Compound  Space group  System  Functional  Remark  Result
NiCdF6  No. 148  neutral Ni interstitial (Ni_i), 32-atom cell  HSE  doubtful  calculated width of the largest electronic gap close to EF 0.940 eV
TiTa2C2  No. 15  substitutional O impurity at the C site (O_C), 1 in 12  r²SCAN  -  electronic DOS in a window of about ±0.4 eV centered on the Fermi energy 0.466 states/eV per atom
AlGa3Te2SSe  No. 8  -  rev-vdW-DF2  -  ΔHf -0.50 eV per atom
(100) K2SnBr4 surface  No. 12  18.6 Å film  HSEsol  -  valence band maximum below the vacuum level 5.61 eV
RhSbS  No. 198  substitutional Cl impurity at the S site (Cl_S), 25% Cl  LDA  -  calculated width of the largest electronic gap close to EF 0.446 eV; calculated HOMO-LUMO gap 0.000 eV
ScAl2Si  No. 119  neutral missing Al atom (v_Al) (site 2 of 2), 36-atom cell  HSE  -  electronic DOS in a window of about ±0.4 eV centered on the Fermi energy 0.343 states/eV per atom
(110) BaCa4Zn surface  No. 123  5.4 Å film  GGA-PBEsol  -  E_vac − EF 2.68 eV
ZnGa5O8  I-4m2  neutral Zn-on-Ga antisite (4-fold site), 28-atom cell, from the pure elements  SevenNet-l3i5 (machine-learned potential)  -  energy of formation -1.25 eV